First-principles data

Crystal  Symmetry  System  Theory  Result
In3GaTeSe3  P3m1, no. 156  +2% strain along [0001], no Poisson relaxation  PET-MAD-S 1.6+D3(BJ) (machine-learned potential)  energy difference ΔE with respect to the unstrained lattice 1.294 meV per atom; uniaxial stress (tension positive) 0.664 GPa
In4NPAs2  Pm, no. 6  uniaxial [010] strain of +1.2%  PBEsol+D3  energy difference ΔE with respect to the unstrained lattice 0.867 meV per atom; uniaxial stress (tension positive) 0.970 GPa
2H-SnS2  P-3m1  -1.6% biaxial strain in the (0001) plane  PBE+D3  energy difference ΔE with respect to the unstrained lattice 5.972 meV per atom; average in-plane stress (σxx + σyy)/2 (tensile > 0) -2.483 GPa
wurtzite indium(III) phosphide  P63mc, no. 186  biaxially strained by +2% in the (0001) plane, cell otherwise fixed  WC  energy difference ΔE with respect to the unstrained lattice 9.704 meV per atom; average in-plane stress (σxx + σyy)/2 (tensile > 0) 2.906 GPa